Calculated properties

Calculations on PbIn2Se4 [R-3m] with r2SCAN+rVV10 yield a net magnetization of 0.00 μB per atom.

Calculations on orthorhombic lithium sulfate (Li2SO4) [Fddd] with DFT-PBEsol yield a net magnetization of 0.00 μB per atom.

With DFT-r2SCAN, we obtain for TaNbS6 [Pm] a net magnetization of 0.00 μB per atom.

Calculations on orthorhombic Y3Pd [Pnma] with DFT-r2SCAN yield a net magnetization of 0.18 μB per atom.

Calculations on artroeite (PbAl(OH)2F3) with r2SCAN+rVV10 yield a net magnetization of 0.00 μB per atom.

Calculations on NaPb3 [Pm-3m] with DFT-r2SCAN yield a net magnetization of 0.00 μB per atom.

Calculations on rock-salt manganese(II) oxide [Fm-3m] with DFT-r2SCAN yield a net magnetization of 0.00 μB per atom.

With DFT-r2SCAN, we obtain for antiperovskite Mn3PdN a net magnetization of 0.00 μB per atom.

Calculations on tetragonal LaYAg2 [P4/mmm] with DFT-r2SCAN (remark: the magnetic order is undecided) yield a net magnetization of 0.03 μB per atom.

With DFT-r2SCAN, we obtain for hexagonal CsLaHg2Cd2 [P63/mmc] a net magnetization of 0.00 μB per atom.

With r2SCAN+rVV10, we obtain for tetragonal K2TlF3 [I4/mmm] a net magnetization of 0.00 μB per atom.

Calculations on LaCdTl [P63mc] with DFT-r2SCAN yield a net magnetization of 0.00 μB per atom.

With optB86b-vdW, we obtain for rhombohedral lutetium oxyfluoride (LuOF) [R-3m] a net magnetization of 0.00 μB per atom.

With DFT-r2SCAN, we obtain for orthorhombic Ca2Pd2Ag [Immm] a net magnetization of 0.00 μB per atom.

With r2SCAN+rVV10, we obtain for BaPb2As2 [P-3m1] a net magnetization of 0.00 μB per atom.

With DFT-r2SCAN, we obtain for tetragonal BeB2S4 [I-42m] a net magnetization of 0.00 μB per atom.

Calculations on CaAuAl [Pnma] with r2SCAN+rVV10 yield a net magnetization of 0.00 μB per atom.

Calculations on rhombohedral ScTi4C2N3 [R-3m] with DFT-r2SCAN yield a net magnetization of 0.00 μB per atom.

Calculations on monoclinic Cd5(BO3)3I [Cm] with DFT-r2SCAN yield a net magnetization of 0.00 μB per atom.

Calculations on GaPO4 [Imma] with DFT-r2SCAN yield a net magnetization of 0.00 μB per atom.

Calculations on trigonal Cs2LiAlF6 [P-3m1] with DFT-r2SCAN yield a net magnetization of 0.00 μB per atom.

Calculations on NaCl-type rhodium monohydride with DFT-r2SCAN yield a net magnetization of 0.36 μB per atom.

With r2SCAN+rVV10, we obtain for hexagonal La3ScSb3Te2 [P63/mcm] a net magnetization of 0.00 μB per atom.

Calculations on ScTa2C2N [P4/nmm] with r2SCAN+rVV10 yield a net magnetization of 0.00 μB per atom.

With r2SCAN+D4, we obtain for tetragonal hafnium silicon selenide (HfSiSe) [P4/nmm] a net magnetization of 0.00 μB per atom.

With rev-vdW-DF2, we obtain for CaPbSe2 [R-3m] a net magnetization of 0.00 μB per atom.

With r2SCAN+rVV10, we obtain for Li2BeO2 [P-3m1] a net magnetization of 0.00 μB per atom.

Calculations on trigonal Cs2Sn2Ge2O7 [P-3m1] with DFT-r2SCAN yield a net magnetization of 0.00 μB per atom.

With r2SCAN+rVV10, we obtain for tetragonal NaAg6Te4 [I4/mmm] a net magnetization of 0.00 μB per atom.

With r2SCAN+D4, we obtain for orthorhombic bismuth triiodide (BiI3) [Pnma] a net magnetization of 0.00 μB per atom.

Calculations on Y2Tl3O2 [I4/mmm] with r2SCAN+rVV10 yield a net magnetization of 0.00 μB per atom.

With DFT-HSE06, we obtain for MgBeCl4 [Cmcm] a net magnetization of 0.00 μB per atom.